DFT results

TiYSi2O7 (C2, #5) / r2SCAN+U and HSE06 / elastic constant (C46) 24.4 GPa